Q: What does LAK on r²SCAN geometries give for an In atom (neighbours O at 2.04, 2.14, 2.17 and 2.51 Å; H at 1.72 Å; nearest metal Zn at 3.09 Å; 1.72 Å from the defect) at an O vacancy holding one H (charge -1; as H on metal; the missing O was bonded to 2 In and 1 Zn; nearest metals In at 1.9 Å, Zn at 2.2 Å, In at 2.2 Å, Ga at 3.3 Å and Ga at 3.6 Å) in amorphous InGaZnO₄ (a-InGaZnO₄) (remark: such values missed their lab check, which had only other elements; a learned potential made the glass; it may ionize in a larger cell; metals trap two of the electrons, and in HSE06 such forms are almost never as stable as charge +1; includes a lasting rearrangement of the glass)?
A: The quadrupole coupling C_Q of ¹¹⁵In is -335 MHz and the field-gradient asymmetry η is 0.72.